Calculated properties

crystal; symmetry; theory; result
orthorhombic SnAuSc4O; Cmcm; r2SCAN meta-GGA; "average partial charge on scandium by Bader partitioning 1.55 e; average partial charge on gold by Bader partitioning -2.57 e; average partial charge on tin by Bader partitioning -2.10 e; average partial charge on oxygen by Bader partitioning -1.52 e"
orthorhombic Pt2LaCa3; Pmc2_1; r2SCAN meta-GGA; theoretical Eg 0.0 eV
orthorhombic K2AlSO4F3; Pbcn; r2SCAN meta-GGA; heat of formation -2.7 eV per atom
Cs3La3UTe8; R-3m; r2SCAN+rVV10; "Bader volume averaged over Cs sites 41.0 Å3; Bader volume averaged over La sites 23.9 Å3; Bader volume averaged over U sites 23.3 Å3; Bader volume averaged over Te sites 52.1 Å3"